Calculated properties

compound; system; method; remark; normal stress σ at a strain of 21% [GPa]; normal stress σ at a strain of 24% [GPa]; normal stress σ at a strain of 27% [GPa]
Mg substituting for Cu at the Σ5 (310)[001] symmetric tilt grain boundary in fcc Cu; one Mg atom per 0.20 nm² of boundary, pulled along its normal at 0 K with the lateral lattice held, 40-site bicrystal 3.6 Å across at its narrowest with boundaries 12 Å apart, strain counted from the clean bicrystal's length, tension positive; GGA-PBEsol; not fully relaxed; 11.3; 11.4; 11.1